Computed values

Compound	Symmetry	Method	Volume [Å³/atom]
ZnPbP2	I-42d	GGA-PBEsol	23.5